Computed values

Crystal, Symmetry, Method, Formation energy per atom [eV per atom]
HgBe3Br6, R-3, r2SCAN+rVV10, -0.96